DFT results

[DFT-r2SCAN] BaCaMgAs2 (space group Cmc2_1): electronic permittivity by r2SCAN = 8.09